First-principles data

crystal	space group	case	functional	remark	result
β-Si3N4(0001) surface terminated with 6.0 Si-H and 6.0 NH groups per nm²	-	reaction N-H* + SiMe3(NMe2) → N-SiMe3* + HNMe2 (SiMe3(NMe2) = (dimethylamino)trimethylsilane), in-plane cell area 1.50 nm²	r2SCAN+rVV10	this method missed its lab check on barriers	transition-state energy relative to the adsorbed state 2.06 eV; transition-state energy relative to the separated reactants 1.50 eV
amorphous Al2O3 with 7.2 OH/nm²	-	reaction O-H* + Ru(EtCp)2 → O-Ru(EtCp)* + EtCpH (Ru(EtCp)2 = bis(ethylcyclopentadienyl)ruthenium) at a full inhibitor layer of bis(dimethylamino)dimethylsilane (bound by SiMe2(NMe2)2 + H* → SiC4H12N* + C2H7N; 1.8 per nm²), in-plane cell area 1.11 nm²	r2SCAN+rVV10	one patch of a glass that a learned potential made; the slab has a lower form	reacting H–C bond distance at the saddle point 1.31 angstrom; reacting Ru–O bond distance at the saddle point 2.11 angstrom; reacting O–H bond distance at the saddle point 1.32 angstrom; shortest of 5 reacting Ru–C distances in the TS geometry 2.21 angstrom; maximum reacting Ru-C separation at the transition state among 5 3.20 angstrom
bare Ru(0001)	-	band of the skeletal bend at N bonded to two C, Hf and Ru (mixed with the rock of CH3 bonded to N; the higher in wavenumber of 2 such; 2 modes per cell) at the reacting site after the step Hf(NMe2)4 → Hf(NMe2)3* + NMe2*, 1.0 nm² cell	r2SCAN+rVV10	such values missed their lab check in r2SCAN+rVV10; the product may have lower forms	minimum harmonic wavenumber among the band's modes 518 1/cm; position of the band's highest-lying mode in the harmonic approximation 526 1/cm
Na2Au	I4/mcm	r2SCAN structure	LAK	-	mean Fermi velocity v_F 11.3 ×10⁵ m/s
InGaZnO4 in the amorphous phase	-	O atom (neighbours Zn at 1.92 Å (which has 4 O), Zn at 2.05 Å (5 O), In at 2.10 Å (4 O), In at 2.36 Å (6 O); 2.94 Å from the defect) at an O vacancy (charge +1; the missing O was bonded to 2 In, 1 Ga and 1 Zn; nearest metals Zn at 2.2 Å, In at 2.2 Å, In at 2.4 Å, Ga at 2.8 Å and Zn at 3.2 Å)	HSE06 on r2SCAN geometries	not checked against measurements; a learned potential made the glass; it may ionize in a larger cell; this form is never the stable one in HSE06	isotropic component of the ¹⁷O hyperfine tensor -64.3 MHz; smallest-magnitude ¹⁷O A-tensor principal component -52.2 MHz; ¹⁷O hyperfine tensor eigenvalue of second-largest magnitude -52.5 MHz; ¹⁷O hyperfine principal value (largest in magnitude) -88.3 MHz
α-cristobalite SiO2(101) with 4.9 single silanols per nm²	-	Ta atom (in C10H29N4Ta; bonded to 4 N, and to O of the surface) of reacted Ta(NtBu)(NMe2)3 (turned into C10H29N4Ta (with H2 from the slab, on O)), coverage 0.61 per nm²	r2SCAN ΔSCF on r2SCAN+rVV10 geometries	not checked against measurements; other products may be lower; less sure for a transition metal in a compound	core-level Ta 4f7/2 binding-energy shift (relative to Ta bonded to 4 N in gaseous Ta(NtBu)(NMe2)3) 1.50 eV; initial-state part of the Ta 4f7/2 shift (relative to Ta bonded to 4 N in gaseous Ta(NtBu)(NMe2)3) 1.96 eV; final-state (screening) part of the Ta 4f7/2 shift (relative to Ta bonded to 4 N in gaseous Ta(NtBu)(NMe2)3) -0.46 eV
amorphous HfO2 with 6.7 OH/nm²	-	reaction [CHO2]* + HfCl4 → Cl* + [CHO2]HfCl3* at a full inhibitor layer of HCOOH (bound by HCOOH + OH* → CHO2* + H2O; 6.7 per nm²), less one molecule per cell,, in-plane cell area 1.19 nm²	optB88-vdW//r2SCAN+rVV10	not checked against measurements; from a constrained structure, not a true saddle; one patch of a glass that a learned potential made	transition-state energy relative to the separated reactants -0.97 eV; transition-state energy relative to the adsorbed state 0.31 eV
rhombohedral aluminium fluoride	-	Ta interstitial (Ta_{i})	DFT (r2SCAN)	-	QTAIM charge of the Ta atom with the defect in the -2 charge state -0.28 e
homogeneous gas reaction AlH(CH3)2 + CH3 → AlH(CH2)(CH3) + CH4 (abstraction route)	-	-	PBE0-D3(BJ)//ωB97X-D3(BJ)	-	enthalpy change of the reaction at 298 K -27.3 kJ mol⁻¹
Mo	Im-3m	in hydrostatic tension	DFT (r2SCAN)	past the first instability in r2SCAN	change in volume at 18% average linear strain 64.3 %; change in volume at 20% average linear strain 72.8 %
adsorbed N2H4 on Si(111):CH3 with every surface Si site bearing one CH3	-	undissociated, 0.87 molecules/nm²	r2SCAN+rVV10	-	E_def(surface) 0.01 eV; E_def(adsorbate) -0.01 eV; ΔE_int of the deformed adsorbate and slab -0.22 eV; nonlocal correlation contribution to the adsorption energy (dispersion) -0.11 eV; adsorption-induced change in zero-point energy 0.02 eV; top harmonic vibrational wavenumber of the adsorbate 3544 1/cm
t-Hf0.5Zr0.5O2 (100) slab in vacuum (P42/nmc, 8 cation layers)	-	indices based on a 3.6 × 3.6 × 5.2 Å unit cell, alternating Hf/Zr layers, 3 substitution(s) of 2 F for one O per 37 Å² on each side	r2SCAN+rVV10	not checked against measurements; it may have no barrier to the lower form; only metastable	cation Bader charge averaged over cation layer 1 (layer 1 at the face with the higher vacuum level) 2.75 e; cation Bader charge averaged over cation layer 2 (layer 1 at the face with the higher vacuum level) 2.70 e; cation Bader charge averaged over cation layer 3 (layer 1 at the face with the higher vacuum level) 2.68 e; cation Bader charge averaged over cation layer 4 (layer 1 at the face with the higher vacuum level) 2.68 e; cation Bader charge averaged over cation layer 5 (layer 1 at the face with the higher vacuum level) 2.69 e; cation Bader charge averaged over cation layer 6 (layer 1 at the face with the higher vacuum level) 2.68 e
isolated neutral As–Nb diatomic system	-	lowest unrestricted SCF solution located	scalar-relativistic r2SCAN	-	net number of unpaired electrons at 2.2 Å 2
bare Cu(111)	-	trimethylaluminium adsorbed on a full inhibitor layer of acetic acid (bound by AcOH → C2H3O2* + ½ H2; 6.7 per nm²), less one molecule per cell,, 1.48 nm² cell, gas at 10 Pa	transition-state theory on r2SCAN+rVV10	not checked against measurements; the inhibitors move aside, over an unknown barrier; with estimated vibrations	log10 of the equilibrium fractional coverage of the molecular (non-dissociated) precursor state at 250 °C, ignoring its reactions -1.2
Ir(111), with a quarter layer of O in fcc hollows (2×2)	-	I atom (bonded to Si, and to Ir of the surface) of intact adsorbed SiH2I2, coverage 0.98 per nm²	r2SCAN+rVV10	at best metastable, as a reacted form is lower	I–Si bond length 2.67 angstrom; adsorbate–substrate bond distance d(I–Ir) 2.65 angstrom; height above the topmost non-hydrogen atom of the adsorbate-free surface 1.5 angstrom
the gas-phase dissociative ionization e⁻ + [Cu(iPr-amd)]2 → Cu(iPr-amd)⁺ + Cu(iPr-amd) + 2 e⁻	-	iPr-amd: N,N'-diisopropylacetamidinato	ωB97M-V//ωB97X-D3(BJ)	not checked against measurements	reaction threshold energy from thermochemistry at 0 K 10.81 eV